Calculated properties

At the optB88-vdW level, neutral gallium on the antimony site (site 3 of 3) in As2GaIn4Sb3 (#8) (30-atom cell, from the pure elements) (remark: doubtful: it includes the strain energy of another functional's geometry) shows a formation energy of 0.8 eV. According to SevenNet-0 (machine-learned potential), a neutral sulfur vacancy defect (site 2 of 5) in S5Te3V2W2 (#8) (24-atom cell, from the pure elements) (remark: doubtful: it includes the strain energy of another functional's geometry) has a formation energy of 2.7 eV. At the DFT (PBE) level, a neutral interstitial hydrogen atom in CSiZr2 (#26) (32-atom cell, from the pure elements) (remark: doubtful: it includes the strain energy of another functional's geometry) shows a formation energy of 0.2 eV. At the DFT (PBEsol) level, a neutral scandium vacancy defect (site 1 of 2) in ordered Sc0.75Al0.25N (#166) (32-atom cell, from the pure elements) (remark: doubtful) shows a formation energy of 9.8 eV. According to DFT (PBE), neutral niobium on the tantalum site (3-fold site) in N3NbTa2 (#174) (36-atom cell, from the pure elements) has a formation energy of 0.0 eV. According to DFT-LDA, a neutral nitrogen vacancy defect in WC-type niobium(III) nitride (#187) (36-atom cell, N-rich) has a formation energy of 5.1 eV. At the DFT (PBE) level, a neutral oxygen vacancy defect (site 1 of 3) in potassium wolframate (#12) (28-atom cell, from the pure elements) (remark: doubtful: it includes the strain energy of another functional's geometry) shows a formation energy of 4.9 eV. According to r2SCAN meta-GGA, a neutral Sn vacancy in Si2GeSn (P3m1) (36-atom cell, from the pure elements) (remark: doubtful) has a formation energy of 1.6 eV. At the SCAN level, neutral silicon on the phosphorus site (site 3 of 3) in a sheet of silicon monophosphide (36-atom cell, P-rich) (remark: doubtful: it includes the strain energy of another functional's geometry) shows a formation energy of 2.2 eV. At the DFT-LDA level, a neutral phosphorus vacancy defect in BaPPt (#198) (24-atom cell, from the pure elements) shows a formation energy of 3.2 eV. At the PET-MAD-S 1.6 (machine-learned potential) level, neutral aluminum on the niobium site in AgAl10CuNb2Ta2 (#139) (32-atom cell, from the pure elements) shows a formation energy of 1.9 eV. According to PBE+D3(BJ), neutral sulfur on the molybdenum site (site 1 of 2) in Mo2NbS3Se3 (#156) (36-atom cell, from the pure elements) has a formation energy of 5.4 eV. At the DFT-LDA level, neutral interstitial oxygen in AlCu2GaO4 (#164) (32-atom cell, from the pure elements) (remark: doubtful: it includes the strain energy of another functional's geometry) shows a formation energy of -0.1 eV. At the rev-vdW-DF2 level, neutral interstitial germanium in ordered Sn0.25Ge0.75 (#115) (32-atom cell, Ge-rich) (remark: doubtful: it includes the strain energy of another functional's geometry) shows a formation energy of 2.8 eV. At the SevenNet-0+D3(BJ) (machine-learned potential) level, a neutral selenium vacancy defect (site 1 of 3) in Ga2In2SSe3 (#156) (under +1% of biaxial strain in the (0001) plane (on the ordered crystal's own axes), 32-atom cell, from the pure elements) shows a formation energy of 1.8 eV. According to SevenNet-0+D3(BJ) (machine-learned potential), a neutral aluminum vacancy defect (site 3 of 5) in Al5As6In (#156) (48-atom cell, from the pure elements) has a formation energy of 2.5 eV. At the DFT-LDA level, a neutral Sn-on-Te antisite in Sn4S4SeTe3 (R3m) (24-atom cell, from the pure elements) (remark: doubtful: it includes the strain energy of another functional's geometry) shows a formation energy of 0.3 eV. According to PET-OMat-S (machine-learned potential), a neutral N vacancy (next to 2 Hf and 4 Ti) in HfTiN (Cmmm) (24-atom cell, from the pure elements) has a formation energy of 4.2 eV. At the DFT (PBE) level, a neutral barium vacancy defect in BaIO2Sc (#63) (30-atom cell, from the pure elements) (remark: doubtful: it includes the strain energy of another functional's geometry) shows a formation energy of 8.3 eV. At the DFT (PBEsol) level, a neutral O interstitial in MgGeN2 (P3m1) (under +1.6% of biaxial strain in the (0001) plane (on the ordered crystal's own axes), 36-atom cell, from the pure elements) shows a formation energy of -0.4 eV. According to DFT (PBE), a neutral interstitial fluorine atom in α-anhydrous beryllium sulfate (30-atom cell, from the pure elements) (remark: doubtful: it includes the strain energy of another functional's geometry) has a formation energy of 1.1 eV. According to DFT (PBEsol), neutral tin on the hafnium site in CHf2Sn MAX phase (32-atom cell, from the pure elements) has a formation energy of 4.2 eV. According to PET-OMAD-S (machine-learned potential), a neutral vanadium vacancy defect (3-fold site) in N3Ta2V (#143) (36-atom cell, from the pure elements) has a formation energy of 4.0 eV. According to DFT (PBEsol), neutral yttrium on the barium site in barium yttrium niobate (#225) (30-atom cell, from the pure elements) (remark: doubtful: it includes the strain energy of another functional's geometry) has a formation energy of 2.3 eV. According to DFT-LDA, neutral zinc on the hafnium site in Cu2HfS4Zn (#82) (32-atom cell, from the pure elements) (remark: doubtful: it includes the strain energy of another functional's geometry) has a formation energy of 3.3 eV. According to r2SCAN meta-GGA, a neutral interstitial hydrogen atom in alpha-yttrium (36-atom cell, from the pure elements) has a formation energy of -1.2 eV. According to r2SCAN meta-GGA, a neutral vanadium vacancy defect in C2NbV (#166) (28-atom cell, from the pure elements) (remark: doubtful: it includes the strain energy of another functional's geometry) has a formation energy of 4.7 eV. At the LAK level, a neutral F interstitial in GeSiO4 (P21) (24-atom cell, from the pure elements) (remark: doubtful: it includes the strain energy of another functional's geometry) shows a formation energy of 0.1 eV. According to DFT (PBEsol), a neutral interstitial copper atom in ordered Ge0.1Si0.9 (#8) (30-atom cell, Si-rich) has a formation energy of 1.3 eV. According to DFT (PBE), neutral tin on the sulfur site (next to 1 Sn) in S3SnSr (#62) (40-atom cell, from the pure elements) (remark: doubtful: it includes the strain energy of another functional's geometry) has a formation energy of 3.2 eV. According to DFT (PBE), a neutral germanium vacancy defect (4-fold site) in ordered Ge1.5Si1.5N4 (#44) (28-atom cell, from the pure elements) (remark: doubtful) has a formation energy of 7.3 eV. According to DFT (PBEsol), a neutral Al-on-Ga antisite (site 1 of 2) in In2GaAlN4 (P3m1) (48-atom cell, from the pure elements) has a formation energy of -1.6 eV.